Computed values

Task: estimate the GGA-PBE result for InGaAlN3(010) (Cm, no. 8) (thickness t = 4.9 Å) (remark: doubtful: it includes the strain energy of another functional's geometry).
Answer: surface energy per unit area 1.74 J/m²

Task: estimate the GGA-PBE result for the (100) surface of Sc5AlN6 (C2/m) (6.7 Å film).
Answer: valence band maximum below the vacuum level 3.28 eV

Q: What does GGA-PBEsol give for C-type lutetium disilicate(110) (thickness t = 10.6 Å)?
A: The valence band maximum below the vacuum level is 6.65 eV.

Task: estimate the GGA-PBE result for Ca at the Na position in nitratine (nitrate of soda) (1 out of 8).
Answer: substitution energy E_sub -1.25 eV

Task: estimate the HSE06@PBE result for GeSi2N4(010) (P2_1/m, no. 11) (thickness t = 5.9 Å).
Answer: calculated lowest direct band-gap energy E_dir 2.956 eV

Q: What does GGA-PBEsol give for the (010) surface of In5Sn (C2/m) (6.8 Å film)?
A: The DOS near E_F (about ±0.2 eV) is 0.504 states/eV per atom.

Q: What does AM05 give for Mn at the Co position in fluorite-type cobalt disilicide (1 out of 8)?
A: The DOS near E_F (about ±0.4 eV) is 0.438 states/eV per atom, the DOS spin polarization near E_F is -6.29 %, the total spin moment m_s of the cell is 1.538 Bohr magnetons and the maximum site-projected spin moment is 1.173 Bohr magnetons.

Task: estimate the GGA-PBEsol result for the (11-20) surface of Hg2AsI (R3m) (6.7 Å film).
Answer: EA 3.94 eV

Q: What does PET-OMat-S (machine-learned potential) give for W3Pd3Si2Ge (P-6, no. 174)?
A: The shear modulus (VRH average) is 83.09 GPa, the E_VRH is 219.8 GPa, the highest Γ-point phonon frequency of the simulation cell is 376.8 1/cm and the WPdGe–WPdSi mixing energy (P-62m endmembers as reference) is 2.851 meV/atom.

Task: estimate the GGA-PBEsol result for ordered In0.5Ga0.5AlSe3 (R3, no. 146).
Answer: shear modulus (VRH average) 30.27 GPa, E_VRH 79.95 GPa, highest Γ-point phonon frequency of the simulation cell 295.9 1/cm and InAlSe3–GaAlSe3 mixing energy (R3c endmembers as reference) 3.123 meV/atom

Task: estimate the PET-OMAD-S (machine-learned potential) result for ordered Zr0.5Ti0.5Si (Pmn2_1, no. 31) (remark: without LO-TO splitting).
Answer: ω_max(Γ) 427 1/cm

Task: estimate the GGA-PBEsol result for Co5Ni (P2/m).
Answer: total magnetic moment per atom 1.46 μB/atom

Task: estimate the HSE result for the (110) surface of In2BrI (Amm2) (9.8 Å film).
Answer: calculated band-gap energy 1.84 eV

Q: What does rev-vdW-DF2 give for MnBi2S4 (R-3m, no. 166)?
A: The average volume per atom is 23.4 Å^3/atom.

Task: estimate the MACE-MPA-0+D3(BJ) (machine-learned potential) result for BiSb3Se2Te4 (Cm, no. 8).
Answer: lowest optical-branch frequency at the BZ center (negative for an imaginary mode) 44.88 1/cm

Task: estimate the GGA-PBE result for the (11-20) surface of CuZnSe2 (R3m) (4.0 Å film).
Answer: vacuum work function 5.73 eV